When hafnia (HfO2) in Pbca (+2.4% biaxial strain in the (001) plane, other dimensions held) is calculated with HSE06@PBE, the theoretical electronic band gap is 5.80 eV. In experiments on unstrained HfO2 (monoclinic, P21/c), the band gap is 6.0 eV (approximate). When ordered In0.5Al0.5Sb in P3m1 (-1.5% biaxial strain in the (0001) plane, other dimensions held) is calculated with DFT-PBEsol, the theoretical electronic band gap is 0.53 eV. When SnSi3CGe3 in Amm2 (-2% uniaxial strain along [010]) is calculated with SCAN, the theoretical electronic band gap is 0.00 eV. When Ga2InN3 in C2/m is calculated with DFT (LDA) (remark: doubtful: the gap is so narrow that the bands may be crossed or inverted), the theoretical electronic band gap is 0.06 eV. When ordered In0.25Al0.75P0.5As0.5 in R3m (at 1 GPa) is calculated with PBE+D3, the theoretical electronic band gap is 1.42 eV. We ran DFT-PBE on ordered Si0.625Ge0.375 in P-43m (-2.25% uniaxial strain along [110]) and found that its theoretical electronic band gap is 0.30 eV. When Li2Co3NbO8 in R-3m is calculated with DFT-PBEsol, the theoretical electronic band gap is 0.72 eV. When tetragonal YOCl in P4/nmm (on the lattice of PrOCl) is calculated with PBE0, the theoretical electronic band gap is 7.35 eV. When HfTi3O8 in Fmm2 (at 3 GPa) is calculated with DFT-PBEsol, the theoretical electronic band gap is 3.75 eV. When IrCoGeSi in P21 (-2% uniaxial strain along [001]) is calculated with DFT-PBEsol, the theoretical electronic band gap is 0.00 eV. We ran GW (G0W0@PBE) on ordered Si0.5Ge0.5 in Pmm2 and found that its theoretical electronic band gap is 0.99 eV. Experimentally, Si0.5Ge0.5 (alloy, amorphous) has an optical gap of 1.45 eV (film, hydrogenated a-Si,Ge:H, about 50 at.% Ge, glow discharge, Tauc plot). We ran revPBE on ordered Sn1.5Ge0.5SiN4 in Pm (-1.5% biaxial strain in the (001) plane) and found that its theoretical electronic band gap is 1.13 eV. When Hf4CN in I-4m2 is calculated with DFT-PBE, the theoretical electronic band gap is 0.00 eV. When RbCa4AsO3 in P-6m2 is calculated with HSE06@PBE, the theoretical electronic band gap is 2.04 eV. When MgSiP2O8 in Amm2 is calculated with TPSS, the theoretical electronic band gap is 3.81 eV. When ordered BiSbSe1.5Te1.5 in Cm (-2% uniaxial strain along [010]) is calculated with HSE06@PBE, the theoretical electronic band gap is 0.43 eV.